Calculated properties

When Fe substituting for Ta in tantalum nitride (space group #187) (Δμi ≤ 0 and vacancy E_f ≥ 0 as the only bounds on the rich limits, no limits from other compounds) is calculated with PBEsol on r2SCAN geometries (remark: not checked against measurements), the solution energy (Ta-rich, Fe from bulk Fe) is 2.76 eV and the solution energy (N-rich, Fe from bulk Fe) is 0.10 eV. When the gas-phase ligand exchange Rh(hfac)(CO)2 + Si2H6 → RhH(CO)2 + CF3C(O)CHC(CF3)OSiH2SiH3 (hfac: hexafluoroacetylacetonate) is calculated with PBE0-D3(BJ)//ωB97X-D3(BJ) (remark: not checked against measurements), the transition-state enthalpy at 298 K (relative to the separated reactants, singlet path, step 2 of 2) is 111.6 kJ/mol. We ran HSE06 on r2SCAN geometries on an O atom (bonded to 1 Ga and 3 Zn; 2.84 Å from the defect) at an O vacancy holding one H (charge +1; as H on metal; the missing O was bonded to 1 Ga and 2 Zn; nearest metals Ga at 1.8 Å, Zn at 1.9 Å, Zn at 2.4 Å, Zn at 3.3 Å and Zn at 3.4 Å) in amorphous ternary oxide containing gallium and zinc in a mole ratio of 1 to 2 (remark: such values missed their lab check; a learned potential made the glass) and found that its quadrupole coupling C_Q of ¹⁷O is -2.60 MHz. We ran a mean-field microkinetic model on rev-vdW-DF2 (worse than guessing on published processes) on Co(iPr-amd)2/CH3CH2OH thermal ALD of Co on Co(0001) (doses: 10 Pa for 2 s then 100 Pa for 10 s, with 5 s purges, iPr-amd: N,N'-diisopropylacetamidinate) (remark: this model missed its lab check; may miss an oxide, with no Hubbard U; the precursor already loosens a ligand as it lands; the model has no sink for the precursor's carbon, so any that stays limits growth; saturation is unsure, as dense layers rebuild the surface; no growth of Co, with solid C favoured; that may be false, as this functional puts deposition too far uphill) and found that its net Co growth per cycle (100 °C) is 0.00 atoms/nm², its net Co growth per cycle (200 °C) is 0.00 atoms/nm², its net Co growth per cycle (300 °C) is 0.00 atoms/nm² and its net Co growth per cycle (400 °C) is 0.00 atoms/nm². We ran r2SCAN on HSE06 geometries on a substitutional Hg atom in germanium (at the measured lattice, charge -1, spin 1/2, about Cs symmetry, nucleus: Ge with 4 Ge at 2.44 to 2.45 Å, 3.94 Å from the atom with the most spin) (remark: probably depends on the cell's size; sensitive to the k-mesh) and found that its net spin on the atom (in its Voronoi cell) is 0.023 electrons. We ran HSE06 + one-dimensional multiphonon theory on Ir substituting for Ge in argutite (germanium dioxide) (spin-polarized, total moment 1 μB at charge state 0 and 0 μB at charge state -1) (remark: other routes probably dominate; such values missed their lab check badly, and real capture can be far faster) and found that its direct multiphonon capture cross-section at 300 K (electron capture at charge 0) is 1.9e-23 cm², its direct multiphonon capture cross-section at 150 K (electron capture at charge 0) is 2.6e-23 cm², its direct multiphonon capture cross-section at 450 K (electron capture at charge 0) is 1.5e-23 cm², its direct multiphonon capture coefficient at 300 K (electron capture at charge 0) is 4.2e-16 cm³/s, its activation energy of the capture cross-section near 300 K (electron capture at charge 0) is -0.01 eV and its direct multiphonon capture cross-section at 300 K (hole capture at charge -1) is 4.1e-22 cm². When Ge on Mg's site in MgZn7Se8 (space group F-43m) (an ordered alloy) is calculated with r2SCAN with HSE06 band edges (remark: a further charge may be stable), the highest stable charge is 2 e and the lowest stable charge is 0.00 e. When the reaction O-H* + Al(OMe)3 → O-Al(OMe)2* + MeOH (first ligand exchange) on α-cristobalite SiO2(101) with a single-silanol density of 4.9 nm⁻² (simulation cell of area 1.63 nm²) is calculated with r2SCAN+rVV10, the length of the new Al-O bond in the product is 1.72 Å.